{"formula": "w-AlN", "case": "Mg_{Al}-Be_{Al} associate, charge -1, spin 1/2, about Cs symmetry, nucleus: Mg with 4 N at 1.98 to 2.20 Å, part of the defect, 2.2 Å from the atom with the most spin", "xc": "DD-PBE0 on HSE06 geometries", "quadrupole coupling eQVzz/h of ²⁵Mg [MHz]": 19.2, "net spin on the atom (in its Voronoi cell) [electrons]": 0.034}
{"formula": "4H-SiC", "sg": "P6₃mc, hexagonal", "case": "P_{Si}-Mg_{Si} associate, 4H polytype, charge +1, spin 1, on the quasi-cubic site of Si and the quasi-cubic site of Si, about C1 symmetry, nucleus: Mg with 4 C at 2.08 to 2.15 Å, part of the defect, 2.15 Å from the atom with the most spin", "xc": "DD-PBE0 on HSE06 geometries", "quadrupole coupling eQVzz/h of ²⁵Mg [MHz]": -12.8, "net spin on the atom (in its Voronoi cell) [electrons]": 0.098}
{"formula": "rock-salt MgO", "case": "point defect Hg_{Mg}, charge +1, spin 1/2, about D4h symmetry, nucleus: Mg with 6 O at 1.99 to 2.12 Å, 4.28 Å from the atom with the most spin, mean of 2 alike", "xc": "r2SCAN on HSE06 geometries", "quadrupole coupling eQVzz/h of ²⁵Mg [MHz]": -6.78, "net spin on the atom (in its Voronoi cell) [electrons]": -0.001}
{"formula": "α-quartz SiO₂", "case": "Mg_{Si}-Ga_{Si} associate, charge 0, spin 1/2, about C1 symmetry, nucleus: Mg with 4 O at 1.83 to 2.27 Å, part of the defect, 2.13 Å from the atom with the most spin", "xc": "DD-PBE0 on HSE06 geometries", "quadrupole coupling eQVzz/h of ²⁵Mg [MHz]": -24.4, "net spin on the atom (in its Voronoi cell) [electrons]": -0.003}